Calculated properties

At the r2SCAN level, Ba2MgTeO6 (Fm-3m, cubic) (temp. 600 K) shows a third-order anharmonic force in classically sampled thermal configurations as a percent of the harmonic force of 21, a percent of heat-carrying phonon scattering due to four-phonon processes of 11 and a wave-like tunneling share of κL in percent of 9. At the r2SCAN level, stillwellite-type LaGeBO5 (P3_1, trigonal) (temp. 600 K) shows a third-order anharmonic force in classically sampled thermal configurations as a percent of the harmonic force of 19, a percent of heat-carrying phonon scattering due to four-phonon processes of 16 and a wave-like tunneling share of κL in percent of 35. At the r2SCAN+U level, AlCrSnO6 (P4_2nm, tetragonal) (temp. 600 K) shows a third-order anharmonic force in classically sampled thermal configurations as a percent of the harmonic force of 21, a percent of heat-carrying phonon scattering due to four-phonon processes of 7 and a wave-like tunneling share of κL in percent of 17. At the r2SCAN+rVV10 level, La2AgGaSe5 (Cmc2_1, orthorhombic) (temp. 300 K) shows a third-order anharmonic force in classically sampled thermal configurations as a percent of the harmonic force of 19, a percent of heat-carrying phonon scattering due to four-phonon processes of 19 and a wave-like tunneling share of κL in percent of 25. At the r2SCAN level, ZnSnGe2O6 (C2/c, monoclinic) (temp. 300 K) shows a third-order anharmonic force in classically sampled thermal configurations as a percent of the harmonic force of 16, a percent of heat-carrying phonon scattering due to four-phonon processes of 37 and a wave-like tunneling share of κL in percent of 43. At the r2SCAN level, Sr2MnN3 (Cmce) (at 600 K) shows a third-order anharmonic force in classically sampled thermal configurations as a percent of the harmonic force of 22, a percent of heat-carrying phonon scattering due to four-phonon processes of 15 and a wave-like tunneling share of κL in percent of 22. At the r2SCAN+rVV10 level, P2Se (P2_1/m, monoclinic) (temp. 300 K) shows a third-order anharmonic force in classically sampled thermal configurations as a percent of the harmonic force of 16, a percent of heat-carrying phonon scattering due to four-phonon processes of 9 and a wave-like tunneling share of κL in percent of 1. According to r2SCAN, Pr2O2Se (P-3m1) (at 600 K) has a third-order anharmonic force in classically sampled thermal configurations as a percent of the harmonic force of 21, a percent of heat-carrying phonon scattering due to four-phonon processes of 10 and a wave-like tunneling share of κL in percent of 3. According to r2SCAN+rVV10, RbKS (Pnma, orthorhombic) (temp. 300 K) has a third-order anharmonic force in classically sampled thermal configurations as a percent of the harmonic force of 26, a percent of heat-carrying phonon scattering due to four-phonon processes of 14 and a wave-like tunneling share of κL in percent of 15. At the r2SCAN level, Na2ZnGe2S6 (Cc, monoclinic) (temp. 300 K) shows a third-order anharmonic force in classically sampled thermal configurations as a percent of the harmonic force of 19, a percent of heat-carrying phonon scattering due to four-phonon processes of 22 and a wave-like tunneling share of κL in percent of 40. At the r2SCAN+rVV10 level, ordered W0.25Mo0.75Te0.5Se1.5 (P3m1, trigonal) (temp. 300 K) shows a third-order anharmonic force in classically sampled thermal configurations as a percent of the harmonic force of 12, a percent of heat-carrying phonon scattering due to four-phonon processes of 2 and a wave-like tunneling share of κL in percent of 0.00. According to r2SCAN+U, CrTiSbO6 (P4_2nm, tetragonal) (temp. 600 K) has a third-order anharmonic force in classically sampled thermal configurations as a percent of the harmonic force of 19, a percent of heat-carrying phonon scattering due to four-phonon processes of 6 and a wave-like tunneling share of κL in percent of 8. At the r2SCAN+U level, ZrMoO4 (C2/m) (at 600 K) shows a third-order anharmonic force in classically sampled thermal configurations as a percent of the harmonic force of 20, a percent of heat-carrying phonon scattering due to four-phonon processes of 9 and a wave-like tunneling share of κL in percent of 6. According to r2SCAN+rVV10, SiNF (Pmn2_1, orthorhombic) (temp. 300 K) has a third-order anharmonic force in classically sampled thermal configurations as a percent of the harmonic force of 12, a percent of heat-carrying phonon scattering due to four-phonon processes of 16 and a wave-like tunneling share of κL in percent of 0.00. At the r2SCAN+rVV10 level, CuGa2AsTe2 (I-4m2, tetragonal) (temp. 300 K) shows a third-order anharmonic force in classically sampled thermal configurations as a percent of the harmonic force of 19, a percent of heat-carrying phonon scattering due to four-phonon processes of 14 and a wave-like tunneling share of κL in percent of 0.00. At the r2SCAN level, CuMnVS4 (Imma, orthorhombic) (temp. 300 K) shows a third-order anharmonic force in classically sampled thermal configurations as a percent of the harmonic force of 20, a percent of heat-carrying phonon scattering due to four-phonon processes of 6 and a wave-like tunneling share of κL in percent of 4. At the r2SCAN+rVV10 level, Hg3(BO3)2 (R-3c, rhombohedral) (temp. 300 K) shows a third-order anharmonic force in classically sampled thermal configurations as a percent of the harmonic force of 15, a percent of heat-carrying phonon scattering due to four-phonon processes of 21 and a wave-like tunneling share of κL in percent of 15. According to r2SCAN+rVV10, Cs2GeCl6 (Fm-3m, cubic) (temp. 300 K) has a third-order anharmonic force in classically sampled thermal configurations as a percent of the harmonic force of 21, a percent of heat-carrying phonon scattering due to four-phonon processes of 15 and a wave-like tunneling share of κL in percent of 10. According to r2SCAN, V7S8 (P-1, triclinic) (temp. 600 K) has a third-order anharmonic force in classically sampled thermal configurations as a percent of the harmonic force of 24, a percent of heat-carrying phonon scattering due to four-phonon processes of 7 and a wave-like tunneling share of κL in percent of 8. At the r2SCAN+rVV10 level, Zr5Te6 (P-3m1, trigonal) (temp. 300 K) shows a third-order anharmonic force in classically sampled thermal configurations as a percent of the harmonic force of 17, a percent of heat-carrying phonon scattering due to four-phonon processes of 10 and a wave-like tunneling share of κL in percent of 22. According to r2SCAN, MgS (R3m) (at 600 K) has a third-order anharmonic force in classically sampled thermal configurations as a percent of the harmonic force of 29, a percent of heat-carrying phonon scattering due to four-phonon processes of 22 and a wave-like tunneling share of κL in percent of 3. According to r2SCAN, MnAlSi (Pnma, orthorhombic) (temp. 300 K) has a third-order anharmonic force in classically sampled thermal configurations as a percent of the harmonic force of 11, a percent of heat-carrying phonon scattering due to four-phonon processes of 5 and a wave-like tunneling share of κL in percent of 2. At the r2SCAN+rVV10 level, CaYCuTe3 (P21/m) (at 300 K) shows a third-order anharmonic force in classically sampled thermal configurations as a percent of the harmonic force of 22, a percent of heat-carrying phonon scattering due to four-phonon processes of 16 and a wave-like tunneling share of κL in percent of 12. According to r2SCAN+U, CrBO3 (R-3c) (at 300 K) has a third-order anharmonic force in classically sampled thermal configurations as a percent of the harmonic force of 12, a percent of heat-carrying phonon scattering due to four-phonon processes of 3 and a wave-like tunneling share of κL in percent of 1. According to r2SCAN+rVV10, ZnSnSbAs (R3m) (at 600 K) has a third-order anharmonic force in classically sampled thermal configurations as a percent of the harmonic force of 26, a percent of heat-carrying phonon scattering due to four-phonon processes of 25 and a wave-like tunneling share of κL in percent of 2. At the r2SCAN level, Ca2LaTaN4 (Pmn2_1, orthorhombic) (temp. 300 K) shows a third-order anharmonic force in classically sampled thermal configurations as a percent of the harmonic force of 15, a percent of heat-carrying phonon scattering due to four-phonon processes of 4 and a wave-like tunneling share of κL in percent of 2. At the r2SCAN level, SrPbGeO4 (P2_12_12_1, orthorhombic) (temp. 300 K) shows a third-order anharmonic force in classically sampled thermal configurations as a percent of the harmonic force of 17, a percent of heat-carrying phonon scattering due to four-phonon processes of 12 and a wave-like tunneling share of κL in percent of 19. At the r2SCAN+U level, infinite-layer SrFeO2 (temp. 600 K) shows a third-order anharmonic force in classically sampled thermal configurations as a percent of the harmonic force of 23, a percent of heat-carrying phonon scattering due to four-phonon processes of 15 and a wave-like tunneling share of κL in percent of 10. According to r2SCAN, Cu2ZnO4 (Fd-3m) (at 600 K) has a third-order anharmonic force in classically sampled thermal configurations as a percent of the harmonic force of 25, a percent of heat-carrying phonon scattering due to four-phonon processes of 10 and a wave-like tunneling share of κL in percent of 3. According to r2SCAN+U, NiMn4O8 (C2/m, monoclinic) (temp. 300 K) has a third-order anharmonic force in classically sampled thermal configurations as a percent of the harmonic force of 14, a percent of heat-carrying phonon scattering due to four-phonon processes of 6 and a wave-like tunneling share of κL in percent of 3. At the r2SCAN+rVV10 level, Ni3P2Se8 (P-3m1, trigonal) (temp. 300 K) shows a third-order anharmonic force in classically sampled thermal configurations as a percent of the harmonic force of 20, a percent of heat-carrying phonon scattering due to four-phonon processes of 6 and a wave-like tunneling share of κL in percent of 5. According to r2SCAN, ordered In0.25Ga0.75N (P-43m, cubic) (temp. 600 K) has a third-order anharmonic force in classically sampled thermal configurations as a percent of the harmonic force of 20, a percent of heat-carrying phonon scattering due to four-phonon processes of 12 and a wave-like tunneling share of κL in percent of 1.